Simulation summary

| crystal | system | theory | remark | σ of the initial-state Zn 1s CLS over atoms [eV] | minimum initial-state Zn 1s binding energy shift relative to the mean [eV] | initial-state E$_{B}$,max − ⟨E$_{B}$⟩ for the Zn 1s level of these atoms [eV] |
|---|---|---|---|---|---|---|
| amorphous indium gallium zinc oxide with an atomic ratio of In:Ga:Zn = 5:1:3 | 24 Zn atoms, defect-free, quenched sample 3 | DFT (r2SCAN) | not checked against measurements; a learned potential made the glass | 0.21 | -0.42 | 0.41 |
| amorphous In-Ga-Zn oxide (In:Ga:Zn = 5:1:6) | 36 Zn atoms, defect-free, quenched sample 1 | DFT (r2SCAN) | not checked against measurements; a learned potential made the glass | 0.28 | -0.52 | 0.65 |
| amorphous indium gallium zinc oxide with an atomic ratio of In:Ga:Zn = 2:1:3 | 36 Zn atoms, defect-free, quenched sample 1 | DFT (r2SCAN) | not checked against measurements; a learned potential made the glass | 0.38 | -0.83 | 1.25 |
| amorphous indium gallium zinc oxide with an atomic ratio of In:Ga:Zn = 1:1:4 | 48 Zn atoms, defect-free, quenched sample 3 | DFT (r2SCAN) | not checked against measurements; a learned potential made the glass | 0.26 | -0.53 | 0.52 |
| amorphous indium gallium zinc oxide with an atomic ratio of In:Ga:Zn = 4:2:3 | 24 Zn atoms, defect-free, quenched sample 5 | DFT (r2SCAN) | not checked against measurements; a learned potential made the glass | 0.38 | -0.86 | 0.72 |
| low-density a-InGaZnO$_{4}$ (ρ = 5.53 g/cm³) | 24 Zn atoms, defect-free, quenched sample 7 | DFT (r2SCAN) | not checked against measurements; a learned potential made the glass | 0.27 | -0.43 | 0.51 |
| non-crystalline In-Zn oxide of metal composition In:Zn = 1:5 | 60 Zn atoms, defect-free, quenched sample 2 | DFT (r2SCAN) | not checked against measurements; a learned potential made the glass | 0.30 | -0.60 | 1.03 |
| amorphous In-Ga-Zn oxide (In:Ga:Zn = 1:3:2) | 24 Zn atoms, defect-free, quenched sample 7 | DFT (r2SCAN) | not checked against measurements; a learned potential made the glass | 0.30 | -0.74 | 0.43 |
| amorphous indium gallium zinc oxide with an atomic ratio of In:Ga:Zn = 3:1:2 | 24 Zn atoms, defect-free, quenched sample 5 | DFT (r2SCAN) | not checked against measurements; a learned potential made the glass | 0.26 | -0.69 | 0.63 |
| amorphous indium gallium zinc oxide with an atomic ratio of In:Ga:Zn = 1:1:2 | 36 Zn atoms, defect-free, quenched sample 4 | DFT (r2SCAN) | not checked against measurements; a learned potential made the glass | 0.32 | -0.58 | 0.86 |
| amorphous indium gallium zinc oxide with an atomic ratio of In:Ga:Zn = 3:2:1 | 12 Zn atoms, defect-free, quenched sample 2 | DFT (r2SCAN) | not checked against measurements; a learned potential made the glass | 0.39 | -0.73 | 0.52 |
| amorphous indium gallium zinc oxide with an atomic ratio of In:Ga:Zn = 2:1:1 | 18 Zn atoms, defect-free, quenched sample 1 | DFT (r2SCAN) | not checked against measurements; a learned potential made the glass | 0.29 | -0.49 | 0.47 |
| non-crystalline Ga-Zn oxide of metal composition Ga:Zn = 1:5 | 60 Zn atoms, defect-free, quenched sample 1 | DFT (r2SCAN) | not checked against measurements; a learned potential made the glass | 0.31 | -0.60 | 1.02 |